formula  space group  case  theory  remark  result
monoclinic ordered Rb$_{0.5}$K$_{1.5}$CdSn  Pm, no. 6  -  optB88-vdW  -  computed energy gap between occupied and unoccupied states 0.105 eV
monoclinic Sb$_{2}$CrS$_{6}$  C2/m, no. 12  -  r2SCAN+rVV10  -  cell length a 15.58 Å; lattice constant b 3.596 Å; length of lattice vector c 7.201 Å; density ρ 4.126 g cm⁻³; mean nearest-neighbour distance 2.471 Å; conventional unit-cell parameter β 103.2 deg
CaCu5-type NdPt$_{5}$  -  point defect $\mathrm{Y_{Nd}}$, 1 in 6  PBEsol  -  cell length a 5.333 Å; length of lattice vector c 4.376 Å; average bond length at the dopant site (18 nearest neighbors) 3.315 Å; change in average atomic volume -0.176 %
hexagonal ZrO  P-62m, no. 189  point defect $\mathrm{Ag_{Zr}}$ (6-fold site), 1 in 18  SOGGA  doubtful: it includes the strain energy of another functional's geometry  energy of substitution 4.78 eV